First-principles data

hexagonal Mo₂P₃ in P6̄m2 (biaxially strained by +0.75% in the (0001) plane) was studied in HSE06, where its mean atomic volume equals 15.4 Å3/atom.